## BaCa<sub>2</sub>CuSr (space group P4/mmm, no. 123)
r2SCAN results
ρλ along the worst axis: 29.4 ×10⁻¹⁶ Ω m²
spin polarization P of the electric current: 14 %